Computed values

crystal; space group; theory; average volume per atom [Å3/atom]
Be₂SnSiAs₄; I4̄, tetragonal; r2SCAN+rVV10; 20.4